DFT results

PET-OMAD-S (machine-learned potential) predicts that CuAsSe4 (space group C2/c, no. 15) (remark: doubtful: it relaxed to a cell whose proportions differ from the given one's by over 8%) has a total-energy difference E − E_C2/m of 107.8 meV/atom.